Simulation summary

[RPBE + transition-state theory with a kT/h prefactor] regular network Zn-O bond near the interface of a-InGa3Zn2O8 with an a-Al2O3 overlayer, 1.6 Å into the amorphous InGa3Zn2O8 from interface 1, total charge 0, reaction: Zn-O + H2 → Zn-H + H-O (remark: one path at one site in one model; not checked against measurements): base-10 logarithm of the zero-point-corrected forward rate in s⁻¹ at 125 °C = 8.4, base-10 logarithm of the zero-point-corrected forward rate in s⁻¹ at 400 °C = 10.5
[HISS + transition-state theory with a kT/h prefactor] regular Hf-O bond near the interface of orthorhombic Hf0.5Zr0.5O2(100) on amorphous SiO2, 0.2 Å into the orthorhombic Hf0.5Zr0.5O2 from interface 1, total charge 0, reaction: among the atoms of Hf-O + H2O, a step that breaks Hf-O, O-Si and O-H and forms O-H (remark: one path at one site in one model; a more direct path may be much lower; not checked against measurements): base-10 logarithm of the zero-point-corrected forward rate in s⁻¹ at 125 °C = 1.3, base-10 logarithm of the zero-point-corrected forward rate in s⁻¹ at 400 °C = 6.3, common logarithm of the zero-point-corrected back-reaction rate in s⁻¹ at 125 °C = 4.9, common logarithm of the zero-point-corrected back-reaction rate in s⁻¹ at 400 °C = 8.4
[HISS + transition-state theory with a kT/h prefactor] an N dangling bond (backed by two Si) near the interface of nitrided SiO2 on Si(001), 1.9 Å into the amorphous SiO2 from interface 2, total charge 0, reaction: N-H + H′2 → N-H′ + HH′ (remark: one path at one site in one model; the same calculation in HSE06 missed its lab check): base-10 logarithm of the zero-point-corrected forward rate in s⁻¹ at 125 °C = -35.0, base-10 logarithm of the zero-point-corrected forward rate in s⁻¹ at 400 °C = -15.2, common logarithm of the zero-point-corrected back-reaction rate in s⁻¹ at 125 °C = -35.1, common logarithm of the zero-point-corrected back-reaction rate in s⁻¹ at 400 °C = -15.2
[HSE06 + transition-state theory with a kT/h prefactor] a regular Ge-Ge bond near the interface of GeO2 on Ge(001), 1.1 Å into the Ge from interface 1, total charge 0, reaction: among the atoms of Ge-Ge + NH3, a step that breaks Ge-Ge, Ge-Ge, Ge-N and N-H and forms Ge-H, Ge-N and Ge-H (remark: one path at one site in one model; a more direct path may be much lower; not checked against measurements): base-10 logarithm of the zero-point-corrected forward rate in s⁻¹ at 125 °C = -25.3, base-10 logarithm of the zero-point-corrected forward rate in s⁻¹ at 400 °C = -9.5, common logarithm of the zero-point-corrected back-reaction rate in s⁻¹ at 125 °C = 7.0, common logarithm of the zero-point-corrected back-reaction rate in s⁻¹ at 400 °C = 9.7